Y4P4TeSe3 (Cm) by GGA-PBEsol → E_mix (ref. YPSe and YPTe, both P21/m) 24.59 meV/atom